According to HSE06, ScSrS₂F (space group No. 123) has a theoretical VBM–CBM gap of 2.2 eV. At the HSE06 level, LaRhSe3 (space group Pnma) shows a theoretical VBM–CBM gap of 0.7 eV.